Simulation summary

At the r2SCAN meta-GGA level, PbBaBO3Br (space group P3) (+2.4% biaxial (0001) strain at constant perpendicular cell length) shows a static dielectric constant of 9.1.
At the DFT (PBEsol) level, Zn3CaO4 (space group R3m) (remark: doubtful) shows a static dielectric constant of 10.1.
At the DFT (PBEsol) level, ScVO4 (space group P2/c) (remark: doubtful) shows a static dielectric constant of 42.7.
At the r2SCAN meta-GGA level, MgCaO2 (space group R-3m) (-1.6% biaxial strain in the (0001) plane) shows a static dielectric constant of 12.0.
According to r2SCAN meta-GGA, MgCaLi2Br4Cl2 (space group P1) (+2% [010] uniaxial strain, lateral dimensions fixed) has a static dielectric constant of 9.0.
According to DFT (PBEsol), Ac2Cs2SeS3 (space group Pm) (+0.8% [100] uniaxial strain) has a static dielectric constant of 12.5.
According to DFT (PBEsol), Y2BaS2Se2 (space group Cccm) (lattice parameters set to BaIn2S2Se2 values) has a static dielectric constant of 10.9.
According to r2SCAN meta-GGA, IrCsSe2 (space group P63/mmc) has a static dielectric constant of 11.3.
According to r2SCAN meta-GGA, SrO3 (space group Aea2) has a static dielectric constant of 9.0.
At the DFT (PBEsol) level, InGaAs2O8 (space group P-1) (remark: doubtful) shows a static dielectric constant of 19.3.
According to r2SCAN meta-GGA, Sr6As3I2Cl (space group C2/m) has a static dielectric constant of 14.6.
At the r2SCAN meta-GGA level, Pb2Sb2O7 (space group C2/m) shows a static dielectric constant of 14.3.
At the DFT (PBEsol) level, Hf2CsN3 (space group P-3m1) shows a static dielectric constant of 37.1.
At the DFT (PBEsol) level, Zn4O3S (space group I-42m) (at 8 GPa) (remark: doubtful) shows a static dielectric constant of 9.9.
At the DFT (PBEsol) level, Ba2ZnH6 (space group P-3m1) (+1.2% biaxial strain in the (0001) plane) shows a static dielectric constant of 16.1.
According to DFT (PBEsol), Y2LaK3Te6 (space group C2/m) has a static dielectric constant of 13.3.
At the DFT (PBEsol) level, SnIn2MgO6 (space group R3) (+0.5% [1-100] uniaxial strain) shows a static dielectric constant of 12.1.
According to r2SCAN meta-GGA, BaCsN3O6 (space group R3) (lattice parameters set to CsCaN3O6 values) has a static dielectric constant of 5.9.
At the r2SCAN meta-GGA level, ZrCdF6 (space group Fm-3m) shows a static dielectric constant of 5.8.
According to r2SCAN meta-GGA, AlGaMgSe2Te2 (space group P1) has a static dielectric constant of 8.9.
At the DFT (PBEsol) level, AlCsS2 (space group Ama2) shows a static dielectric constant of 8.1.
At the r2SCAN meta-GGA level, Hf3Ge3N8 (space group R-3m) ((11-20) plane strained biaxially by -3%) shows a static dielectric constant of 23.0.
According to DFT (PBEsol), ZrCaGeO5 (space group C2/c) ((001) plane strained biaxially by +1.6%) has a static dielectric constant of 24.5.
According to DFT (PBEsol), LaCsTeSe (space group R3m) has a static dielectric constant of 12.9.